First-principles data

formula & system & theory & remark & result \\
\hline
sapphire (Al2O3) & H–O complex (H_i–O_i), charge 0, spin 1/2, about C1 symmetry, nucleus: Al with 6 O at 1.84 to 2.06 Å, 1.89 Å from the atom with the most spin & DD-PBE0 on HSE06 geometries & this charge is never the stable one & ∫(ρ↑ − ρ↓) dV over the atom's Voronoi cell -0.006 electrons \\
amorphous In-Zn oxide (In:Zn = 1:3) & O atom (bonded to 4 Zn; 2.96 Å from the defect) at interstitial H (charge -1; as H on metal; nearest metals Zn at 1.7 Å, Zn at 1.8 Å, Zn at 2.5 Å, Zn at 2.6 Å and Zn at 3.0 Å) & LAK on r2SCAN geometries & such values missed their lab check; a learned potential made the glass; usually not the lowest form at this charge; includes a lasting rearrangement of the glass & ¹⁷O NMR quadrupolar coupling parameter C_Q -3.58 MHz \\
single Cu adatom at an A-type step on Cu(111) with 50% Ru in the edge row, at every other site & - & transition-state theory on r2SCAN+rVV10 with PBEsol's prefactor & this method missed its lab check on barriers; the added element's arrangement is assumed; only a scale, as the barrier is under 3 kT & per-path rate constant for adatom hopping on the terrace at 250 °C 2.2e+11 s⁻¹; per-path rate constant for adatom hopping on the terrace at 400 °C 3.6e+11 s⁻¹ \\
product complex of the gas-phase ligand exchange Ti(N(CH3)2)4 + Si2H6 → TiH(N(CH3)2)3 + CH3N(CH3)SiH2SiH3 & 2S+1 = 1 & ωB97X-D3(BJ) & - & molar entropy at 298 K and 1 bar referenced to the isolated reactants -197.8 J/(mol K); length of the additional Ti-Si bond between the two reactants 2.87 Å; order of the additional titanium-silicon bond between the two reacting species from Mayer analysis 0.18; Hirshfeld fragment charge (first reactant) 0.11 e \\